Relaxed structures from a DFT study of interstitial C near the interface of amorphous Al2O3 on amorphous InGaZn4O7

They can include metastable forms and reference structures, such as a clean host or a free molecule. Learned potentials proposed many of the starting structures, and made any amorphous part.

A periodic cell (Al52CGa11In11O155Zn44, charge +1, net moment 1 μB), relaxed in r2SCAN:
274
Lattice="11 0 0 0 11 0 0 0 25.5228" pbc="T T T"
Al 3.571 1.361 0.065
Zn 3.598 4.394 0.089
Zn 0.52 1.346 0.162
O 5.623 3.981 0.171
O 8.515 7.773 0.242
Zn 2.28 6.908 0.268
Zn 4.945 8.765 0.274
Ga 6.59 0.603 0.428
Al 10.599 4.599 0.387
In 7.306 5.891 0.352
O 7.026 9.86 0.432
Zn 10.538 7.935 0.514
O 3.098 8.841 0.77
O 3.007 5.636 1.438
O 5.882 7.467 1.367
Zn 8.689 2.116 1.515
O 3.997 1.852 1.708
O 10.513 1.479 1.869
In 7.686 8.71 1.99
O 6.849 1.286 2.104
O 10.84 4.459 2.188
O 0.803 7.586 2.187
In 5.811 3.182 2.329
O 7.973 3.673 2.41
Zn 4.505 6.525 2.383
Zn 1.359 5.706 2.601
C 7.343 5.964 2.562
Zn 2.376 8.831 2.638
Zn 10.812 10.808 2.814
O 9.558 9.304 2.874
Ga 3.117 0.906 3.065
O 8.2 6.684 3.058
O 1.744 10.622 3.087
Zn 0.449 2.718 3.154
O 4.859 4.832 3.297
O 3.821 7.885 3.643
O 6.979 9.586 3.676
O 2.246 2.384 3.826
Zn 10.595 7.763 3.761
O 4.467 10.955 3.849
Zn 6.361 0.615 3.896
In 9.101 4.442 3.928
O 5.577 2.49 4.416
O 2.054 5.431 4.442
Zn 5.286 8.927 4.455
Ga 8.693 9.966 4.588
In 3.504 3.803 4.681
O 10.332 0.05 4.802
Zn 5.848 5.686 4.779
O 10.453 3.15 4.867
O 10.072 6.087 4.89
O 1.016 8.32 5.012
Zn 2.699 7.25 5.13
Zn 1.084 10.28 5.297
O 7.746 0.368 5.398
O 7.658 4.95 5.413
O 9.125 8.438 5.52
O 6.424 7.327 5.579
Zn 4.351 0.481 5.727
In 0.546 4.798 5.792
Ga 8.194 6.804 5.921
Zn 9.527 1.478 5.976
O 4.742 4.651 6.084
O 2.51 0.221 6.22
In 6.488 3.195 6.248
O 5.126 9.715 6.221
O 1.99 3.561 6.7
In 10.798 7.948 6.775
O 3.358 7.693 6.881
Zn 6.693 10.761 6.947
Zn 1.611 1.646 7.047
O 5.449 1.411 7.064
O 8.257 2.408 7.169
Zn 5.455 8.102 7.257
Zn 2.913 9.567 7.437
O 0.665 6.13 7.457
O 0.842 9.532 7.503
O 10.793 1.481 7.613
O 8.937 7.005 7.696
Zn 4.717 5.091 7.965
O 6.247 3.959 8.271
Zn 2.434 6.766 8.263
O 6.822 9.534 8.427
Zn 9.764 2.864 8.545
Zn 4.29 1.175 8.609
Ga 2.046 3.816 8.57
O 5.66 6.702 8.56
Zn 0.127 10.868 8.689
Zn 7.061 2.285 8.812
O 2.623 2.102 8.944
O 3.914 10.286 8.948
Zn 7.26 5.531 8.991
Zn 10.283 5.714 8.956
O 3.183 5.111 9.164
O 8.83 4.471 9.325
In 8.417 8.49 9.263
O 0.44 4 9.414
O 9.584 10.155 9.702
O 2.366 7.746 9.856
O 5.75 1.362 9.96
O 8.63 2.039 10.085
Zn 5.733 10.195 10.068
O 10.433 7.169 10.235
O 1.214 10.981 10.307
Zn 5.539 7.271 10.407
O 7.552 7.023 10.45
In 2.882 9.607 10.713
Ga 8.604 0.365 10.828
In 2.193 1.702 11.033
Ga 8.467 3.669 11.116
Ga 1.079 7.279 11.051
Zn 3.486 5.116 11.245
O 6.641 3.922 11.309
O 4.795 8.827 11.258
O 7.256 10.269 11.289
Ga 5.456 2.479 11.384
Zn 0.446 4.397 11.38
Zn 10.831 10.018 11.454
O 3.757 3.197 11.562
O 3.543 0.311 11.815
O 9.641 4.941 11.831
Zn 9.002 6.931 11.773
O 1.713 5.784 12.033
O 4.959 6.137 11.955
O 1.214 8.811 12.056
O 9.777 0.422 12.229
O 0.74 2.666 12.169
O 9.42 8.64 12.648
Zn 6.494 5.303 12.758
O 8.46 2.651 12.869
Zn 4.75 7.834 12.995
Zn 7.766 9.579 13.023
O 5.675 1.616 13.111
Ga 10.192 2 13.151
Al 4.161 0.537 13.419
O 8.019 6.226 13.603
Zn 0.023 8.579 13.699
Zn 9.68 5.273 13.794
O 3.016 7.535 13.87
Zn 4.303 3.292 13.999
Al 2.002 6.083 14.018
Ga 7.116 2.435 14.104
O 6.359 8.32 14.096
Zn 1.586 2.679 14.159
O 2.709 4.437 14.213
O 0.216 6.66 14.215
O 3.22 1.673 14.272
O 6.177 4.079 14.31
O 4.239 9.98 14.323
O 0.229 1.238 14.411
O 10.503 3.703 14.387
O 7.215 10.644 14.582
O 1.243 9.619 14.838
Al 2.866 8.924 14.934
Al 7.584 7.308 14.96
Al 5.8 9.76 15.233
Al 0.364 10.99 15.552
O 7.795 1.901 15.747
O 9.062 7.813 15.828
O 9.704 10.419 15.938
Al 8.127 0.195 15.957
Al 5.879 4.779 16.035
O 4.34 5.711 15.983
O 1.817 6.03 15.98
Al 0.167 6.715 16.047
O 4.572 3.261 16.127
Al 10.733 3.766 16.106
Al 2.961 4.441 16.122
O 1.476 3.263 16.242
O 6.832 6.371 16.226
O 5.316 0.174 16.524
O 10.082 5.412 16.569
O 3.185 8.423 16.586
O 6.383 8.914 16.683
O 7.369 4.149 16.967
Al 9.72 8.969 16.958
O 0.882 0.526 17.066
Al 4.81 1.796 17.075
O 0.32 8.198 17.064
O 9.833 2.847 17.239
Al 3.48 6.514 17.371
Al 1.584 2.001 17.51
Al 7.931 2.529 17.522
Al 8.501 5.392 17.504
O 7.719 0.055 17.707
Al 6.397 7.475 17.783
Al 1.91 8.666 17.817
O 3.256 1.548 17.912
O 3.052 4.743 17.904
Al 6.061 10.268 17.947
O 6.126 2.345 18.195
O 4.993 6.578 18.411
O 7.751 6.616 18.563
O 2.396 7.206 18.614
O 9.444 9.444 18.652
O 2.196 10.045 18.837
O 1.064 2.948 18.906
O 8.75 1.924 19.107
Al 10.165 3.089 19.09
O 9.14 4.588 19.064
O 5.944 8.848 19.052
Al 8.916 0.16 19.223
Al 3.288 0.369 19.234
O 5.047 0.148 19.292
Al 2.459 4.19 19.433
Al 5.688 3.123 19.7
Al 9.965 8.508 20.042
O 3.88 3.127 20.074
O 6.409 4.714 20.051
O 1.109 5.294 20.056
Al 8.159 5.625 20.128
Al 5.15 5.962 20.056
O 0.691 8.419 20.139
O 10.646 0.263 20.258
Al 1.988 6.967 20.318
Al 1.153 10.149 20.408
O 9.315 6.992 20.452
Al 4.976 8.693 20.528
O 7.719 10.833 20.539
O 3.537 5.612 20.64
O 2.405 0.447 20.785
Al 6.065 0.376 20.804
O 10.511 3.048 20.937
O 3.252 8.377 20.964
O 5.833 2.085 21.129
O 5.801 7.212 21.156
Al 0.554 4.373 21.422
O 9.466 9.185 21.623
O 5.258 10.03 21.631
Al 10.726 1.446 21.658
Al 4.164 2.646 21.812
O 8.357 5.546 22.009
O 2.161 3.771 22.073
O 1.771 6.648 22.132
Al 8.989 7.301 22.17
Al 8.382 10.515 22.197
O 0.911 10.073 22.361
O 9.217 1.144 22.509
Al 3.24 5.367 22.504
Al 2.304 0.335 22.582
Al 2.895 8.107 22.726
O 3.906 1.175 22.773
O 4.646 4.077 22.796
O 6.817 0.347 23.015
O 1.029 1.633 22.961
O 10.774 4.811 22.973
Al 5.892 7.29 23.007
O 7.599 7.915 23.028
O 4.139 6.881 23.144
Al 8.952 4.575 23.314
O 10.376 7.496 23.282
Al 5.024 10.616 23.346
O 7.533 3.384 23.351
Al 10.578 9.308 23.369
Al 7.9 1.674 23.546
O 3.208 9.867 23.487
Al 0.757 6.37 23.662
Al 1.609 3.306 23.807
Al 6.002 4.179 23.907
O 8.944 9.965 23.864
O 6.401 5.877 24.031
O 5.71 8.912 24.04
O 2.254 5.132 24.116
O 1.86 7.892 24.208
Al 7.672 8.93 24.511
O 2.995 2.778 24.807
Al 2.048 9.588 25.007
O 4.985 0.431 25.06
O 0.338 3.192 25.129
O 9 4.784 25.108
O 0.233 9.558 25.102
O 8.02 1.557 25.28
O 2.136 0.335 25.509
O 0.296 6.161 25.46

A periodic cell (Al52CGa11In11O155Zn44, charge +1, net moment 1 μB), relaxed in r2SCAN:
274
Lattice="11 0 0 0 11 0 0 0 25.5228" pbc="T T T"
Al 3.577 1.345 0.039
O 5.598 3.978 0.133
Zn 3.572 4.407 0.054
Zn 0.521 1.334 0.183
Zn 4.941 8.539 0.23
Zn 2.222 6.91 0.326
O 8.472 7.698 0.298
Al 10.607 4.589 0.369
In 7.307 5.71 0.442
Ga 6.593 0.559 0.454
Zn 10.489 7.916 0.514
O 6.953 9.787 0.469
O 3.125 8.805 0.782
O 5.857 7.093 1.192
Zn 8.636 2.261 1.42
O 2.94 5.585 1.45
O 3.99 1.846 1.688
O 10.441 1.532 1.852
In 7.663 8.729 2.045
O 6.883 1.346 2.096
O 7.815 3.955 2.091
O 10.782 4.467 2.177
O 0.785 7.593 2.187
In 5.731 3.17 2.283
Zn 4.439 6.483 2.382
Zn 1.308 5.708 2.616
Zn 2.356 8.85 2.647
Zn 10.773 10.856 2.805
O 8.323 6.434 2.904
O 9.537 9.331 2.887
O 1.717 10.655 3.037
Ga 3.091 0.931 3.057
Zn 0.422 2.722 3.157
C 7.207 6.843 3.228
O 4.888 4.832 3.286
O 3.849 7.904 3.619
O 6.958 9.734 3.701
O 2.241 2.436 3.796
In 9.032 4.504 3.768
Zn 10.584 7.808 3.781
O 4.453 10.999 3.842
Zn 6.384 0.683 3.909
O 5.608 2.506 4.408
O 2.024 5.464 4.442
Zn 5.239 9.042 4.436
Ga 8.697 10.013 4.623
In 3.496 3.865 4.674
Zn 5.912 5.798 4.747
O 10.34 0.103 4.788
O 10.359 3.207 4.79
O 10.031 6.125 4.913
O 1.048 8.363 4.986
Zn 2.715 7.269 5.126
Zn 1.074 10.323 5.315
O 7.672 4.931 5.355
O 7.776 0.412 5.462
O 9.167 8.475 5.518
Zn 4.369 0.57 5.711
In 0.489 4.813 5.772
O 6.524 7.352 5.759
Zn 9.512 1.534 5.976
O 4.763 4.737 6.036
Ga 8.281 6.79 5.977
O 2.527 0.28 6.184
In 6.503 3.259 6.237
O 5.088 9.759 6.23
O 1.963 3.592 6.67
In 10.849 7.987 6.779
O 3.38 7.713 6.87
Zn 1.612 1.67 7.049
Zn 6.678 10.794 6.962
O 5.459 1.462 7.066
O 8.263 2.478 7.184
Zn 5.507 8.149 7.296
O 0.685 6.148 7.44
Zn 2.991 9.613 7.382
O 0.886 9.592 7.469
O 10.791 1.515 7.6
O 9.021 7.053 7.726
Zn 4.707 5.154 7.923
O 6.215 3.99 8.265
Zn 2.446 6.802 8.255
O 6.812 9.546 8.427
Ga 2.03 3.856 8.544
Zn 4.293 1.221 8.61
Zn 9.763 2.902 8.55
O 5.64 6.727 8.606
Zn 0.135 10.896 8.675
Zn 7.057 2.323 8.803
O 2.617 2.14 8.926
O 3.924 10.326 8.945
Zn 10.273 5.752 8.953
O 3.18 5.133 9.146
Zn 7.207 5.527 9.066
O 8.814 4.508 9.34
In 8.414 8.514 9.28
O 0.427 4.028 9.402
O 9.594 10.176 9.685
O 2.371 7.766 9.857
O 5.758 1.387 9.959
O 8.63 2.062 10.082
Zn 5.727 10.227 10.076
O 1.213 0.006 10.298
O 10.444 7.181 10.26
Zn 5.532 7.308 10.435
O 7.551 7.05 10.471
In 2.879 9.634 10.697
Ga 8.613 0.384 10.816
In 2.193 1.729 11.02
Ga 8.471 3.684 11.124
Ga 1.093 7.294 11.061
Zn 3.493 5.134 11.224
O 6.641 3.947 11.305
O 4.788 8.863 11.276
O 7.275 10.266 11.269
Ga 5.459 2.499 11.384
Zn 0.448 4.415 11.375
Zn 10.837 10.035 11.452
O 3.759 3.216 11.556
O 3.54 0.335 11.805
O 9.647 4.948 11.842
Zn 9.012 6.941 11.782
O 1.722 5.794 12.034
O 4.955 6.152 11.966
O 1.222 8.834 12.058
O 9.778 0.437 12.221
O 0.74 2.682 12.166
O 9.425 8.654 12.654
Zn 6.491 5.318 12.767
O 8.455 2.658 12.87
Zn 4.741 7.85 13.004
Zn 7.766 9.588 13.017
O 5.677 1.621 13.104
Ga 10.192 2.011 13.15
Al 4.16 0.542 13.412
O 8.021 6.231 13.608
Zn 0.029 8.585 13.698
Zn 9.681 5.276 13.803
O 3.011 7.539 13.878
Zn 4.3 3.297 13.998
Al 2.005 6.083 14.022
Ga 7.114 2.435 14.106
O 6.358 8.323 14.095
Zn 1.586 2.676 14.157
O 2.702 4.434 14.219
O 0.218 6.662 14.219
O 3.224 1.676 14.272
O 6.173 4.08 14.309
O 4.236 9.984 14.319
O 0.23 1.236 14.406
O 10.498 3.699 14.391
O 7.211 10.645 14.581
O 1.241 9.622 14.844
Al 2.864 8.929 14.938
Al 7.58 7.311 14.964
Al 5.796 9.76 15.234
Al 0.36 10.993 15.553
O 7.791 1.896 15.749
O 9.057 7.809 15.837
O 9.701 10.416 15.938
Al 8.123 0.189 15.959
Al 5.875 4.774 16.036
O 4.334 5.702 15.985
O 1.818 6.027 15.989
O 4.571 3.255 16.129
Al 10.732 3.757 16.11
Al 2.957 4.431 16.127
Al 0.168 6.712 16.051
O 1.474 3.255 16.247
O 6.824 6.367 16.222
O 5.314 0.165 16.527
O 10.084 5.407 16.569
O 3.184 8.423 16.588
O 6.376 8.906 16.682
O 7.367 4.144 16.965
Al 9.72 8.967 16.961
O 0.877 0.523 17.069
Al 4.807 1.787 17.074
O 0.32 8.196 17.066
O 9.829 2.84 17.241
Al 3.471 6.504 17.371
Al 1.584 1.994 17.518
Al 7.928 2.524 17.522
Al 8.503 5.383 17.502
O 7.717 0.039 17.708
Al 6.391 7.465 17.78
Al 1.91 8.662 17.818
O 3.256 1.535 17.914
O 3.047 4.731 17.91
Al 6.058 10.256 17.95
O 6.126 2.332 18.192
O 4.987 6.567 18.409
O 7.744 6.602 18.559
O 2.39 7.199 18.615
O 9.448 9.438 18.657
O 2.196 10.037 18.843
O 1.06 2.938 18.915
O 8.745 1.91 19.108
Al 10.161 3.075 19.093
O 9.141 4.578 19.062
O 5.944 8.833 19.053
Al 8.911 0.147 19.229
Al 3.292 0.358 19.24
O 5.051 0.134 19.3
Al 2.46 4.183 19.446
Al 5.689 3.098 19.702
O 6.406 4.691 20.044
Al 5.147 5.935 20.046
Al 9.97 8.508 20.049
O 3.88 3.099 20.073
O 1.098 5.286 20.062
Al 8.157 5.618 20.12
O 0.694 8.409 20.15
O 10.648 0.246 20.261
Al 1.982 6.957 20.319
O 9.309 6.994 20.442
Al 1.156 10.139 20.414
Al 4.982 8.664 20.532
O 7.723 10.802 20.548
O 3.531 5.584 20.628
Al 6.069 0.346 20.82
O 2.409 0.431 20.794
O 10.496 3.026 20.943
O 3.259 8.347 20.971
O 5.836 2.06 21.132
O 5.806 7.178 21.15
Al 0.54 4.354 21.42
O 9.482 9.172 21.643
O 5.254 10 21.636
Al 10.718 1.422 21.664
Al 4.164 2.613 21.808
O 8.368 5.526 21.986
O 2.149 3.753 22.061
O 1.78 6.633 22.135
Al 9.002 7.28 22.166
Al 8.369 10.467 22.219
O 0.912 10.06 22.376
O 9.218 1.095 22.523
Al 3.235 5.339 22.493
Al 2.302 0.314 22.591
Al 2.915 8.074 22.735
O 3.904 1.15 22.781
O 4.638 4.054 22.777
O 6.81 0.313 23.001
O 1.025 1.617 22.961
O 10.767 4.794 22.977
Al 5.919 7.228 23.001
O 7.608 7.896 23.012
O 4.157 6.837 23.147
O 7.535 3.354 23.34
Al 8.936 4.562 23.305
O 10.383 7.475 23.286
Al 10.574 9.29 23.38
Al 5.028 10.58 23.357
Al 7.886 1.642 23.529
O 3.218 9.838 23.496
Al 0.768 6.353 23.663
Al 1.603 3.281 23.795
Al 6 4.167 23.874
O 8.924 9.913 23.901
O 6.476 5.832 24.016
O 5.716 8.859 24.038
O 2.244 5.107 24.105
O 1.881 7.863 24.22
Al 7.661 8.851 24.539
O 2.992 2.763 24.794
Al 2.061 9.561 25.012
O 5.005 0.433 25.052
O 0.346 3.177 25.134
O 9.005 4.755 25.102
O 0.24 9.523 25.112
O 8.006 1.503 25.259
O 2.136 0.316 25.501
O 0.288 6.154 25.459

A periodic cell (Al52CGa11In11O155Zn44, charge +2), relaxed in r2SCAN:
274
Lattice="11 0 0 0 11 0 0 0 25.5228" pbc="T T T"
O 2.166 0.248 0.004
Al 3.593 1.295 0.014
O 5.516 3.524 0.04
Zn 3.625 4.232 0.117
Zn 2.427 6.687 0.098
Zn 0.589 1.33 0.16
Zn 4.975 8.945 0.211
O 8.607 7.724 0.321
Ga 6.667 0.544 0.353
Al 10.593 4.581 0.382
In 7.38 5.954 0.423
O 7.159 9.829 0.437
Zn 10.628 7.887 0.551
O 3.139 8.733 0.789
O 5.918 7.589 1.228
Zn 8.753 2.055 1.515
O 3.123 5.559 1.489
O 3.953 1.831 1.666
O 10.568 1.447 1.866
In 7.695 8.628 2.032
O 6.868 1.149 2.084
O 5.969 5.226 2.098
In 5.815 2.986 2.166
O 10.83 4.482 2.178
Zn 4.403 6.859 2.17
O 0.816 7.579 2.228
O 7.978 3.562 2.364
Zn 1.378 5.707 2.563
Zn 2.352 8.845 2.63
O 7.685 6.355 2.815
Zn 10.809 10.795 2.831
O 9.544 9.284 2.941
Ga 3.066 0.959 3.05
C 6.512 5.868 3.073
O 1.747 10.621 3.112
Zn 0.376 2.748 3.166
O 3.837 7.908 3.683
O 6.973 9.452 3.734
O 4.47 0.104 3.848
Zn 6.37 0.393 3.787
O 2.179 2.419 3.807
In 8.998 4.558 3.817
Zn 10.617 7.782 3.786
O 5.319 3.033 4.232
O 2.047 5.442 4.426
Zn 5.333 8.82 4.614
Ga 8.702 9.981 4.627
O 10.308 0.1 4.81
O 10.351 3.249 4.836
O 9.981 6.17 4.813
In 3.361 3.759 4.882
Zn 5.813 5.891 4.931
O 1.007 8.344 5.056
Zn 2.68 7.259 5.164
O 7.682 0.424 5.292
Zn 1.052 10.31 5.315
O 7.665 5.015 5.471
O 9.121 8.52 5.643
Zn 4.284 0.503 5.711
In 0.456 4.862 5.747
O 6.465 7.454 5.826
Zn 9.496 1.572 5.929
Ga 8.221 6.858 6.007
O 4.634 4.896 6.05
O 2.462 0.272 6.219
In 6.452 3.316 6.192
O 5.111 9.81 6.245
O 1.944 3.596 6.658
O 5.364 1.56 6.934
O 3.354 7.766 6.893
In 10.802 8.017 6.851
Zn 6.681 10.902 6.922
Zn 1.565 1.667 7.092
O 8.169 2.41 7.127
O 0.648 6.156 7.417
Zn 5.474 8.277 7.421
O 0.837 9.613 7.528
Zn 2.882 9.622 7.459
O 10.734 1.535 7.596
O 8.959 7.042 7.768
Zn 4.698 5.228 7.969
O 6.208 4.054 8.201
Zn 2.417 6.817 8.254
O 6.818 9.659 8.413
Zn 9.725 2.904 8.537
Ga 2.022 3.869 8.55
Zn 4.289 1.245 8.563
O 5.644 6.788 8.63
Zn 0.095 10.94 8.708
Zn 7.042 2.405 8.806
O 2.599 2.148 8.899
O 3.918 10.354 8.939
Zn 7.243 5.598 9.008
Zn 10.257 5.749 8.975
O 3.154 5.159 9.146
O 8.79 4.494 9.31
In 8.374 8.57 9.297
O 0.414 4.041 9.388
O 9.58 10.199 9.708
O 2.358 7.799 9.843
O 5.739 1.427 9.915
O 8.603 2.075 10.073
Zn 5.707 10.276 10.093
O 1.207 0.027 10.306
O 10.452 7.189 10.252
O 7.558 7.074 10.471
Zn 5.546 7.317 10.478
In 2.873 9.651 10.711
Ga 8.596 0.408 10.831
In 2.195 1.742 11.018
Ga 8.455 3.694 11.126
Ga 1.094 7.312 11.061
O 6.626 3.956 11.293
Zn 3.486 5.144 11.253
O 4.784 8.883 11.279
O 7.263 10.276 11.269
Ga 5.443 2.509 11.377
Zn 0.445 4.428 11.371
O 3.744 3.225 11.509
Zn 10.828 10.051 11.473
O 3.562 0.356 11.789
O 9.638 4.961 11.819
Zn 9.021 6.957 11.779
O 1.718 5.806 12.028
O 4.952 6.161 11.981
O 1.224 8.851 12.058
O 9.769 0.461 12.225
O 0.741 2.698 12.157
O 9.432 8.672 12.642
Zn 6.49 5.319 12.773
O 8.456 2.678 12.866
Zn 4.735 7.864 13.015
Zn 7.765 9.586 13.019
O 5.684 1.631 13.09
Ga 10.197 2.034 13.154
Al 4.17 0.545 13.405
O 8.022 6.238 13.602
Zn 0.029 8.589 13.704
Zn 9.681 5.285 13.791
O 3.007 7.544 13.878
Zn 4.319 3.292 14.036
Al 2.006 6.086 14.023
Ga 7.121 2.439 14.105
Zn 1.6 2.688 14.149
O 6.359 8.318 14.097
O 2.726 4.443 14.21
O 0.217 6.667 14.212
O 3.232 1.68 14.262
O 6.184 4.084 14.315
O 4.238 9.984 14.309
O 0.245 1.247 14.393
O 10.505 3.712 14.378
O 7.213 10.639 14.579
O 1.244 9.627 14.841
Al 2.864 8.933 14.941
Al 7.583 7.311 14.968
Al 5.794 9.758 15.232
Al 0.367 0.003 15.543
O 7.797 1.894 15.746
O 9.058 7.825 15.825
O 9.712 10.425 15.932
Al 8.128 0.187 15.953
Al 5.887 4.771 16.047
O 4.354 5.712 16.002
O 1.816 6.017 15.976
Al 0.17 6.71 16.045
O 4.583 3.257 16.138
Al 10.74 3.768 16.099
Al 2.962 4.448 16.127
O 1.484 3.265 16.236
O 6.86 6.357 16.244
O 5.324 0.165 16.512
O 10.079 5.412 16.562
O 3.192 8.426 16.59
O 6.345 8.886 16.683
O 7.368 4.135 16.971
Al 9.732 8.972 16.951
O 0.887 0.524 17.06
Al 4.819 1.781 17.079
O 0.326 8.189 17.06
O 9.844 2.839 17.223
Al 3.505 6.507 17.397
Al 1.592 1.997 17.498
Al 7.946 2.525 17.52
Al 8.496 5.387 17.497
O 7.722 0.01 17.7
Al 6.413 7.463 17.803
Al 1.913 8.654 17.812
O 3.259 1.536 17.908
O 3.064 4.735 17.912
Al 6.059 10.238 17.932
O 6.137 2.322 18.205
O 5.008 6.576 18.446
O 7.764 6.599 18.585
O 2.403 7.199 18.619
O 9.459 9.412 18.654
O 2.176 10.031 18.841
O 1.073 2.93 18.903
O 9.137 4.551 19.048
O 8.776 1.887 19.084
Al 10.178 3.066 19.076
O 5.988 8.835 19.077
Al 8.927 0.126 19.212
Al 3.276 0.349 19.226
O 5.036 0.121 19.252
Al 2.466 4.166 19.435
Al 5.683 3.102 19.703
Al 9.967 8.448 20.033
O 3.873 3.089 20.088
O 6.415 4.682 20.058
O 1.122 5.276 20.053
Al 8.175 5.581 20.13
Al 5.173 5.941 20.087
O 0.697 8.388 20.166
O 10.654 0.227 20.269
Al 1.998 6.943 20.32
Al 1.153 10.119 20.416
O 9.376 6.908 20.462
Al 5.015 8.655 20.55
O 7.73 10.837 20.536
Al 6.066 0.35 20.73
O 3.555 5.581 20.651
O 2.428 0.407 20.805
O 10.516 3.031 20.932
O 3.285 8.336 20.97
O 5.83 2.039 21.123
O 5.838 7.181 21.208
Al 0.545 4.367 21.415
Al 10.737 1.427 21.646
O 9.391 9.111 21.596
O 5.283 10.033 21.605
Al 4.178 2.588 21.818
O 8.34 5.504 22.009
O 2.136 3.765 22.094
O 1.79 6.605 22.14
Al 8.999 7.261 22.169
Al 8.394 10.501 22.187
O 0.914 10.03 22.373
O 9.239 1.111 22.505
Al 3.256 5.319 22.506
Al 2.312 0.287 22.599
Al 2.92 8.068 22.724
O 3.919 1.138 22.828
O 4.65 4.026 22.785
O 1.031 1.593 22.955
O 10.771 4.794 22.985
O 6.843 0.328 23.072
Al 5.912 7.205 23.079
O 4.15 6.836 23.17
O 7.652 7.718 23.183
Al 8.942 4.563 23.328
O 10.397 7.473 23.272
Al 5.065 10.578 23.319
O 7.562 3.353 23.355
Al 10.604 9.271 23.393
Al 7.941 1.653 23.547
O 3.231 9.812 23.49
Al 0.751 6.349 23.646
Al 1.563 3.265 23.792
O 8.968 9.912 23.841
Al 5.997 4.068 23.925
O 5.771 8.9 23.989
O 2.296 5.099 24.152
O 6.307 5.771 24.192
O 1.879 7.846 24.207
Al 7.735 8.873 24.536
O 2.886 2.687 24.818
Al 2.071 9.505 25.029
O 4.996 0.275 25.112
O 0.28 3.16 25.111
O 8.984 4.811 25.132
O 0.256 9.503 25.12
O 8.086 1.537 25.281
O 0.347 6.118 25.463
